1. P-doped Σ5 (310)[001] symmetric tilt grain boundary of bcc Mo, Γ = 1/0.78 atoms/nm²: RPBE (remark: only its sign in r2SCAN was checked against measurements) change in Griffith work of interfacial separation per solute atom (Rice-Wang, negative if embrittling), solute at the energetically preferred site on either fracture surface -1.51 eV